Simulation summary

Compound & Space group & System & Functional & Result & experiment \\
\hline
Ga4Co4Ca3 & I-43m, no. 217 & - & DFT-r2SCAN & density 5.25 g/cm^3; E_hull (compound itself excluded from the hull) 72 meV per atom; cohesive energy 3.61 eV per atom; D(E_F) 0.28 per eV per atom & - \\
Ga4Ir2Ac & Pnma, no. 62 & - & DFT-r2SCAN & density 11.08 g/cm^3; E_hull (compound itself excluded from the hull) 4 meV per atom; cohesive energy 4.83 eV per atom; D(E_F) 0.41 per eV per atom & - \\
HfAl12Sr7O24Se2 & Cm, no. 8 & - & DFT-r2SCAN & density 3.45 g/cm^3; E_hull (compound itself excluded from the hull) 82 meV per atom; cohesive energy 6.10 eV per atom & - \\
BeAg2SiSe4 & Pc, no. 7 & - & DFT-r2SCAN & density 5.26 g/cm^3; E_hull (compound itself excluded from the hull) 20 meV per atom; cohesive energy 3.52 eV per atom & - \\
gamma-PbCsI3 & Pnma, no. 62 & - & DFT-r2SCAN & density 5.14 g/cm^3; E_hull (compound itself excluded from the hull) -19 meV per atom; cohesive energy 2.66 eV per atom & - \\
AlRuCoTi & F-43m, no. 216 & - & DFT-r2SCAN & density 7.53 g/cm^3; E_hull (compound itself excluded from the hull) -24 meV per atom; cohesive energy 5.57 eV per atom & - \\
Hf4MgSr23O32 & Cmmm, no. 65 & - & DFT-r2SCAN & density 5.29 g/cm^3; E_hull (compound itself excluded from the hull) 52 meV per atom; cohesive energy 5.80 eV per atom & - \\
MnZn23Cd8Te32 & P-42m, no. 111 & - & r²SCAN+rVV10 & density 5.71 g/cm^3; E_hull (compound itself excluded from the hull) 12 meV per atom; cohesive energy 2.60 eV per atom & - \\
Th2HTe3 & Ibam, no. 72 & - & DFT-r2SCAN & density 8.17 g/cm^3; E_hull (compound itself excluded from the hull) 180 meV per atom; cohesive energy 4.62 eV per atom; D(E_F) 0.22 per eV per atom & - \\
Tl2Y5Te2 & Cmce, no. 64 & - & r²SCAN+rVV10 & density 7.23 g/cm^3; E_hull (compound itself excluded from the hull) 1 meV per atom; cohesive energy 4.48 eV per atom; D(E_F) 0.41 per eV per atom & - \\
AuSr2P & R-3m, no. 166 & - & r²SCAN+rVV10 & density 5.44 g/cm^3; E_hull (compound itself excluded from the hull) 94 meV per atom; cohesive energy 3.81 eV per atom & - \\
CuSb & Pmma, no. 51 & - & r²SCAN+rVV10 & density 7.55 g/cm^3; E_hull (compound itself excluded from the hull) 76 meV per atom; cohesive energy 3.37 eV per atom; D(E_F) 0.28 per eV per atom & - \\
Nb3Se2 & I4/mmm, no. 139 & - & vdW-DF-cx & density 7.61 g/cm^3; E_hull (compound itself excluded from the hull) 33 meV per atom; D(E_F) 0.40 per eV per atom & - \\
TlTeS & P21/c & - & r²SCAN+rVV10 & density 6.59 g/cm^3; E_hull (compound itself excluded from the hull) 95 meV per atom; cohesive energy 2.80 eV per atom & - \\
Pt7Co3 & C2/m, no. 12 & - & DFT-r2SCAN & density 17.98 g/cm^3; E_hull (compound itself excluded from the hull) 24 meV per atom; cohesive energy 5.52 eV per atom; D(E_F) 0.84 per eV per atom & - \\
Au6AgMg3 & P21/m, no. 11 & - & DFT-r2SCAN & density 13.04 g/cm^3; E_hull (compound itself excluded from the hull) 9 meV per atom; cohesive energy 3.26 eV per atom; D(E_F) 0.26 per eV per atom & - \\
PdMg7Bi16O48 & Fmmm, no. 69 & - & r²SCANh & density 7.98 g/cm^3; E_hull (compound itself excluded from the hull) 42 meV per atom & - \\
GaPt6Fe5 & Immm, no. 71 & - & DFT-r2SCAN & density 14.97 g/cm^3; E_hull (compound itself excluded from the hull) 8 meV per atom; cohesive energy 5.42 eV per atom; D(E_F) 0.46 per eV per atom & - \\
AlCo2Sc2 & Immm, no. 71 & - & DFT-r2SCAN & density 4.91 g/cm^3; E_hull (compound itself excluded from the hull) 37 meV per atom; cohesive energy 4.59 eV per atom; D(E_F) 0.57 per eV per atom & - \\
SnGa8Mg7Ag16F56 & C2/m, no. 12 & - & DFT-r2SCAN & density 5.24 g/cm^3; E_hull (compound itself excluded from the hull) 33 meV per atom; cohesive energy 4.01 eV per atom & - \\
Bi7FeAl8B16O48 & C2, no. 5 & - & DFT-r2SCAN & density 4.08 g/cm^3; E_hull (compound itself excluded from the hull) 50 meV per atom; cohesive energy 6.01 eV per atom & - \\
Mo2NbO6 & P42nm, no. 102 & - & r²SCAN+U & density 5.94 g/cm^3; E_hull (compound itself excluded from the hull) 11 meV per atom & - \\
Pd3Ni5 & P4/mmm, no. 123 & - & DFT-r2SCAN & density 10.36 g/cm^3; E_hull (compound itself excluded from the hull) 48 meV per atom; cohesive energy 4.41 eV per atom; D(E_F) 1.10 per eV per atom & - \\
Cu4ZrSi2 & P42/mnm, no. 136 & - & DFT-r2SCAN & density 7.11 g/cm^3; E_hull (compound itself excluded from the hull) -23 meV per atom; cohesive energy 4.76 eV per atom; D(E_F) 0.33 per eV per atom & - \\
La3GaO6 & Cmc21 & - & DFT-r2SCAN & density 6.12 g/cm^3; E_hull (compound itself excluded from the hull) -6 meV per atom; cohesive energy 6.51 eV per atom & - \\
Ag3CuS2 & I41/a & - & DFT-r2SCAN & density 6.50 g/cm^3; E_hull (compound itself excluded from the hull) 13 meV per atom; cohesive energy 3.22 eV per atom & Ag3CuS2 (jalpaite, I41/amd): density 6.827 g/cm³ (calculated from X-ray cell) \\
IrNi2Nb & Pmmn, no. 59 & - & DFT-r2SCAN & density 12.78 g/cm^3; E_hull (compound itself excluded from the hull) 28 meV per atom; cohesive energy 6.12 eV per atom; D(E_F) 0.40 per eV per atom & - \\
Ni2NdSb2 & P4/nmm, no. 129 & - & DFT-r2SCAN & density 8.49 g/cm^3; E_hull (compound itself excluded from the hull) -1 meV per atom; D(E_F) 0.41 per eV per atom & - \\
Ta3HfN6 & P21/m, no. 11 & - & DFT-r2SCAN & density 12.30 g/cm^3; E_hull (compound itself excluded from the hull) 41 meV per atom; cohesive energy 7.26 eV per atom; D(E_F) 0.21 per eV per atom & - \\
GaAg2Ba & R-3m, no. 166 & - & DFT-r2SCAN & density 6.61 g/cm^3; cohesive energy 2.92 eV per atom; D(E_F) 0.51 per eV per atom & - \\
Ba2P2Se6 & P21/c & - & DFT-r2SCAN & density 4.54 g/cm^3; E_hull (compound itself excluded from the hull) -71 meV per atom; cohesive energy 3.81 eV per atom & - \\
Ru14Zr42O14Se & P1, no. 1 & spin polarisation off & DFT-r2SCAN & density 7.65 g/cm^3; cohesive energy 6.61 eV per atom; D(E_F) 0.501 per eV per atom & - \\